DFT results

| Formula | Space group | Case | Method | Remark | Result |
|---|---|---|---|---|---|
| the gas-phase protolysis AlH(CH3O)(CH3) + CH3OH → AlH(CH3O)2 + CH4 | - | - | ωB97M-V//ωB97X-D3(BJ) | this method missed its lab check on activation energies | activation enthalpy at 298 K (from separated reactants, singlet path) -12.7 kJ/mol |
| beta-ZrF4 (100) | - | ligand transfer F* + SiCl4 → Cl* + SiFCl3, which hands Cl to a top Zr atom (originally bonded to 6 F; already with 2 Cl in place of as many F), lateral cell area of 1.54 nm² | rev-vdW-DF2//r²SCAN+rVV10 | r2SCAN+rVV10 missed its lab check on barriers; includes a rearrangement after desorption | overall barrier (largest rise from any state to a later one, desorption included) 1.54 eV |
| Mo | Im-3m, No. 229 | freestanding 1.18-nm-thick (111)-oriented thin film, thickness: 13 atomic layers, top-side adsorbate: ordered N at 5.8 atoms/nm², temperature: 300 K, transport direction: [1-21] | r²SCAN | not checked against measurements | ballistic conductance per width (Fermi level shifted by -0.2 eV) 8.46 G₀/nm; ballistic conductance per width (Fermi level shifted by -0.1 eV) 7.94 G₀/nm; ballistic conductance per width (Fermi level shifted by +0.1 eV) 5.66 G₀/nm; ballistic conductance per width (Fermi level shifted by +0.2 eV) 5.65 G₀/nm |
| β-Ga2O3 | C2/m | interstitial Zn, charge +2 | HSE06 | - | on-site force constant of Zn (softest direction) 6.4 eV/Å²; on-site force constant of Zn (intermediate direction) 15.9 eV/Å²; on-site force constant of Zn (stiffest direction) 22.9 eV/Å² |
| atomic N adsorbed on amorphous Si3N4 with 4.3 F and 4.3 NH per nm² | - | surface coverage 0.86 /nm² | r²SCAN+rVV10 | not checked against measurements; one small patch, and a learned potential made the glass; the surface is metastable, as it has a lower form; a bond of the surface opens | adsorption energy (negative if bound) -2.86 eV; adsorption energy (against half a free N2 molecule) 1.94 eV |
| MoF5 adsorbed on Si-terminated Mo3Si(110) precovered with 17.7 Mo per nm² | - | 1.35 nm² cell | rev-vdW-DF2 | an adsorbed state may be short-lived; it may split as it lands | net Bader charge on the adsorbate -1.82 e; work function change on adsorption 0.95 eV; highest harmonic wavenumber of the adsorbate 596 cm-1 |
| Ir | Fm-3m | F-O pair (F off-centre on a vacant Ir site and O off-centre on a vacant Ir site), 108-site supercell | r²SCAN | the two sharing one site, which wasn't tried, may be lower | F-O distance (in the most stable configuration found) 2.28 Å |
| tungstenite (WS2) | P6_3/mmc, No. 194 | Cl–Nb defect pair (Cl_{S}–Nb_{W}), 2H polytype, at the measured lattice, charge 0, atom: Cl with 2 W at 2.47 Å, 1 Nb at 2.50 Å and 4 S at 3.14 to 3.17 Å, part of the defect | HSE06 ΔSCF on r²SCAN geometries | such values missed their lab check, which had only other elements | core-level Cl 2p binding-energy shift (relative to Cl on S's site at charge +1) -0.68 eV |
| BaF2 surface with (111) orientation | - | reaction Ba* + 2 F* + 2 CH3OH(g) → Ba vacancy + Ba(OCH3)2(g) + 2 HF(g) at a top Ba atom (originally bonded to 7 F), lateral cell area of 1.48 nm² | r²SCAN+rVV10 | this method missed its lab check on which materials etch | overall reaction energy per atom removed 7.51 eV |
| HfC | Fm-3m, No. 225 | W interstitial defect (W_{i}) | optB86b-vdW on r²SCAN geometries | not checked against measurements | solution energy (against bulk W) 10.12 eV |
| PtAl2 | Fm-3m, No. 225 | freestanding 1.08-nm-thick (100)-oriented thin film, 7 atomic planes thick, aluminum outermost on each side | r²SCAN | not checked against measurements | excess energy over the bulk crystal (0 K, surplus atoms referred to Al metal) 0.281 eV/atom; excess energy per nominal surface area (0 K, surplus atoms referred to Al metal) 1.42 J/m² |
| 4H-SiC | - | O–S defect pair (O_{C}–S_{C}), 4H polytype, charge +1, spin 1/2, on the hexagonal site of C and the hexagonal site of C, about C1 symmetry, nucleus: Si with 3 C at 1.83 to 1.85 Å and 1 S at 2.18 Å, 3.05 Å from the atom with the most spin | PBEsol on HSE06 geometries | probably depends on the cell's size; sensitive to the k-mesh | net spin on the atom (in its Voronoi cell) 0.055 electrons |